First-principles data

Mg2CdAs2 [I41/acd], temperature: 300 | Boltzmann equation in r²SCAN | directionally averaged lattice thermal conductivity κL at 300 K from the r2SCAN phonon BTE: 1.07 W m⁻¹ K⁻¹ | lattice thermal conductivity along the least conductive direction at 300 K (BTE, r2SCAN): 0.97 W m⁻¹ K⁻¹ | ratio of largest to smallest principal lattice thermal conductivity at 300 K from the phonon Boltzmann equation at the r²SCAN level: 1.15 | r2SCAN average phonon linewidth-to-frequency ratio at 300 K: 2.9 % | wave-like tunneling fraction of the lattice thermal conductivity at 300 K calculated with r2SCAN: 25 %